Simulation summary

Crystal & Space group & Functional & Result \\
\hline
C40 titanium disilicide & P6222, #180 & r²SCAN & mean on-site interatomic force constant (IFC) for Ti 232 N/m; mean on-site interatomic force constant (IFC) for Si 132 N/m \\
Cs2LiTlCl6 & Fm-3m, #225 & r2SCAN+rVV10 & mean on-site interatomic force constant (IFC) for Cs 27 N/m; mean on-site interatomic force constant (IFC) for Li 17 N/m; mean on-site interatomic force constant (IFC) for Tl 148 N/m; mean on-site interatomic force constant (IFC) for Cl 48 N/m \\
Cu2InAlSeS3 & P1, #1 & r²SCAN & mean on-site interatomic force constant (IFC) for Cu 57 N/m; mean on-site interatomic force constant (IFC) for In 154 N/m; mean on-site interatomic force constant (IFC) for Al 186 N/m; mean on-site interatomic force constant (IFC) for Se 147 N/m; mean on-site interatomic force constant (IFC) for S 155 N/m \\
Ba5Re3O15Cl & P63cm, #185 & r²SCAN & mean on-site interatomic force constant (IFC) for Ba 89 N/m; mean on-site interatomic force constant (IFC) for Re 984 N/m; mean on-site interatomic force constant (IFC) for O 245 N/m; mean on-site interatomic force constant (IFC) for Cl 26 N/m \\
CaLa2VO6 & P21/c, #14 & r2SCAN+U & mean on-site interatomic force constant (IFC) for Ca 191 N/m; mean on-site interatomic force constant (IFC) for La 177 N/m; mean on-site interatomic force constant (IFC) for V 331 N/m; mean on-site interatomic force constant (IFC) for O 153 N/m \\
Sr3P4O13 & P-1 & r²SCAN & mean on-site interatomic force constant (IFC) for Sr 104 N/m; mean on-site interatomic force constant (IFC) for P 1031 N/m; mean on-site interatomic force constant (IFC) for O 363 N/m \\
AgCuIn2Sn2S8 & Imm2, #44 & r²SCAN & mean on-site interatomic force constant (IFC) for Ag 64 N/m; mean on-site interatomic force constant (IFC) for Cu 34 N/m; mean on-site interatomic force constant (IFC) for In 127 N/m; mean on-site interatomic force constant (IFC) for Sn 161 N/m; mean on-site interatomic force constant (IFC) for S 126 N/m \\
CdS (cadmium sulfide) & R3m, #160 & r2SCAN+rVV10 & mean on-site interatomic force constant (IFC) for Cd 99 N/m; mean on-site interatomic force constant (IFC) for S 127 N/m \\